DFT results

monoclinic As1 I1 Te1 (space group C2/m) by RPA@r2SCAN => total energy with respect to the P3m1 structure -19.67 meV per atom
trigonal Hg1 Pb1 Se2 (space group P-3m1) by PET-OMAD-S (machine-learned potential) => total energy with respect to the P3m1 structure 60.80 meV per atom
rock-salt MgS (space group Fm-3m) by r2SCAN+D4 => total energy with respect to the P3m1 structure -50.07 meV per atom
15R-ZnS (space group R3m) by PET-OMat-S+D3(BJ) (machine-learned potential) => total energy with respect to the P3m1 structure 1.47 meV per atom
SiSn (space group P63mc) by GFN1-xTB (tight binding) => total energy with respect to the P3m1 structure 4.53 meV per atom
hexagonal C1 Sn1 (space group P6<sub>3</sub>mc) by WC => total energy with respect to the P3m1 structure -0.83 meV per atom